Calculated properties

At the DFT (PBEsol) level, ZrPd$_{12}$Ge$_2$Si$_3$ [P$\bar{6}$, #174] (remark: doubtful: it includes the strain energy of another functional's geometry) shows a ΔE$_{mix}$ vs. P$\bar{6}$ Pd$_4$GeSi and P$\bar{6}$ Pd$_4$ZrSi of 2.219 meV per atom.